Simulation summary

| formula | space group | case | functional | remark | result | lab value |
|---|---|---|---|---|---|---|
| TaRuAl | Cmcm | - | r2SCAN | - | E_f -0.47 eV/atom | - |
| CsNdO2 | R-3m | - | SevenNet-l3i5 (machine-learned potential) | - | Hill shear modulus 35.32 GPa; isotropic Young's modulus in the Voigt–Reuss–Hill (VRH) scheme 90.84 GPa; C11 153.5 GPa; C12 53.22 GPa; C13 29.35 GPa; C33 117.4 GPa | - |
| W2Co6Al3Cu | I4mm | - | PET-OMat-S (machine-learned potential) | - | E_f -0.25 eV/atom | - |
| BaPdZnGa | Cm | - | WC | - | DOS within ~0.4 eV of E_F 0.580 states/eV per atom | - |
| VMnGa2 | F-43m | - | SG4 | - | cell volume per atom 12.7 Å^3/atom | - |
| Na2LaBiSeS3 | Pm | - | r2SCAN | - | E_f -1.49 eV/atom | - |
| Ti4TaWAl6 | C2/m | - | r²SCAN-L | - | E_f -0.35 eV/atom | - |
| Hg3ZnSe3Te | R3m | - | HSE06 | - | calculated bandgap energy 0.34 eV | - |
| NbPt4 | I4/m | - | MACE-MPA-0 (machine-learned potential) | - | lowest ω_opt(Γ) (< 0 if imaginary) 86.63 1/cm | - |
| CdZn2S3 | Cc | at 4 GPa | HSE06 | - | cell volume per atom 20.6 Å^3/atom | - |
| CrNi5 | Cmmm | - | r²SCAN+rVV10 | - | cell volume per atom 10.7 Å^3/atom | - |
| NbZn2Ga | P4/mmm | -2.25% uniaxial strain along [100] | PBEsol | without LO-TO splitting | maximum zone-center phonon frequency (no LO-TO splitting) 263 1/cm | - |
| LaAgCdSb2 | P3m1 | +3% shear strain between [11-20] and [1-100] | PBEsol | doubtful: the gap is so narrow that the bands may be crossed or inverted | calculated smallest valence-to-conduction band gap at the same k-point 0.527 eV | - |
| Ta2CoRu5 | I4/mmm | - | HSE06 | - | cell volume per atom 13.9 Å^3/atom | - |
| AgZn2InO4 | I-42m | - | r²SCAN+D4+SOC | doubtful: the gap is so narrow that the bands may be crossed or inverted | calculated bandgap energy 0.02 eV | - |
| Ag | Fm-3m | -0.8% uniaxial strain along [111] | r2SCAN | - | room-temperature resistivity 1.8 uOhm cm | unstrained Ag (fcc, Fm-3m): resistivity 1.62 μΩ cm (293 K) |